Calculated properties

Compound, Space group, Method, Result
Y2Pt4ZnGe3, P-4m2, r²SCAN, dNN(Pt–Ge) 2.39 Å; dNN(Pt–Zn) 2.52 Å; dNN(Y–Pt) 3.19 Å
trigonal SrMgAl2Ge2, No. 164, r²SCAN, dNN(Al–Ge) 2.64 Å; dNN(Mg–Al) 2.87 Å; dNN(Sr–Ge) 3.32 Å
RaCuP2O7, P-1, r²SCAN, dNN(P–O) 1.49 Å; dNN(Cu–O) 1.93 Å; dNN(Ra–O) 2.83 Å
rhombohedral NiTeSe2, No. 166, r²SCAN, dNN(Ni–Se) 2.43 Å; dNN(Te–Se) 2.78 Å
orthorhombic In3Ga8Sn3, No. 71, r²SCAN, nearest-neighbour Ga–Ga distance 2.53 Å; dNN(Ga–Sn) 2.96 Å; dNN(In–Ga) 3.07 Å; dNN(In–Sn) 3.21 Å
tetragonal Ti5Rh4In, No. 123, r²SCAN, dNN(Ti–Rh) 2.63 Å; nearest-neighbour In–In distance 2.95 Å
rhombohedral YSc2Rh9, No. 166, r²SCAN, nearest-neighbour Rh–Rh distance 2.56 Å; dNN(Sc–Rh) 2.94 Å; dNN(Y–Rh) 2.97 Å
monoclinic nickel iodate (Ni(IO3)2), No. 4, r²SCAN, dNN(I–O) 1.82 Å; dNN(Ni–O) 2.03 Å
rhombohedral Y3ScFe8, No. 160, r²SCAN, nearest-neighbour Fe–Fe distance 2.54 Å; dNN(Y–Fe) 2.96 Å; dNN(Sc–Fe) 2.98 Å
orthorhombic Bi2Ga2Cr2O9, No. 55, r2SCAN+U, dNN(Ga–O) 1.80 Å; dNN(Cr–O) 1.95 Å; dNN(Bi–O) 2.14 Å
monoclinic SrBi3Ru4O14, No. 5, r²SCAN, dNN(Ru–O) 1.96 Å; dNN(Bi–O) 2.22 Å; dNN(Sr–O) 2.33 Å
BaAg2VSeS3, P1, r²SCAN, dNN(V–S) 2.20 Å; dNN(V–Se) 2.38 Å; dNN(Ag–S) 2.45 Å; dNN(Ba–S) 3.27 Å